First-principles data

Calculations on ZnFeMn₂C (#123) with PBEsol yield a D_calc of 7.454 g/cm3, a nearest-neighbor distance averaged over all atoms of 2.039 Å, a lattice parameter a of 3.818 Å, a c-axis lattice parameter of 3.716 Å and an avg. NN distance at the Fe site (2 neighbors) of 1.858 Å.

Calculations on Zn₈NbMn₃ (#156) (5 GPa) with r²SCAN yield a lattice parameter a of 4.912 Å, a c-axis lattice parameter of 8.005 Å, a D_calc of 7.752 g/cm3, a nearest-neighbor distance averaged over all atoms of 2.549 Å, a minimum distance from Mn to its nearest neighbors of 2.798 Å and a maximum first-shell bond length around manganese of 3.064 Å.

Calculations on ordered ZnGa₀.₅Al₀.₅ (#12) with PBEsol yield a shear modulus (VRH average) of 18.88 GPa, an E_VRH of 52.44 GPa, a VRH Poisson's ratio of 0.389, a longitudinal wave velocity of the polycrystalline aggregate of 4.116 km/s, a transverse elastic wave velocity in the polycrystal of 1.756 km/s and a Debye temperature derived from elastic moduli of 237.4 K.

With PET-OMat-S (machine-learned potential), we obtain for NiCuCs₂Cl₆ (#164) a ΔE_f of -1.33 eV atom⁻¹.

With rigid-ion Morse (force field), we obtain for TiCaSiGeO₇ (#1) (remark: without LO-TO splitting) a highest Γ-point phonon frequency of 930 cm^-1.

Calculations on PbCo₄Sc₅ (#123) with PET-OMat-S (machine-learned potential) yield a ΔE_f of -0.36 eV atom⁻¹.

Calculations on Fe₇Mn (#139) (+5.4% [100]/[001] shear strain) with PET-OMat-S (machine-learned potential) yield an E_strain of 11.07 meV atom⁻¹ and a τ_shear of 5.828 GPa.

With HSE06, we obtain for NbLa₃O₇ (#63) (+1.2% [001]/[100] shear strain) a calculated band-gap energy of 4.47 eV. In experiments on unstrained NbLa3O7 (phase not stated), the band gap is 3.9 eV (powder).

Calculations on Al₅Ni₃IrRu (#8) with r²SCAN yield a d_avg (Ni site to first-shell neighbours) of 2.557 Å.

Calculations on ZnCd₂PbSe₄ (#8) with HSE06 yield a calculated band-gap energy of 0.96 eV.

Calculations on C₂₆H₁₈N₄Ni (#36) with r2SCAN+rVV10 yield a maximum first-shell bond length around carbon of 1.432 Å.

With r²SCAN, we obtain for ZnAg₂La₄Mg (#166) an average DOS within approximately ±0.2 eV of the Fermi level of 1.033 states/eV per atom.

With MACE-MPA-0 (machine-learned potential), we obtain for Cu₂Pd₇ (#12) (remark: without LO-TO splitting) a highest Γ-point phonon frequency of 198 cm^-1.

Calculations on GaLiRb₂F₆ (#225) with PBEsol yield a compression modulus of 48 GPa.

Calculations on TaCo (Pnma) with BEEF-vdW yield a V/N of 14.4 Å3/atom.

With r²SCAN, we obtain for ordered Hf₀.₅Ti₀.₅O₂ (#129) a D_calc of 8.066 g/cm3, a nearest-neighbor distance averaged over all atoms of 2.126 Å, a lattice parameter a of 3.484 Å, a c-axis lattice parameter of 9.850 Å and an avg. NN distance at the Ti site (8 neighbors) of 2.113 Å. As measured, Hf0.5Ti0.5O2 (Pbcn) has a density of 7.21 g/cm³.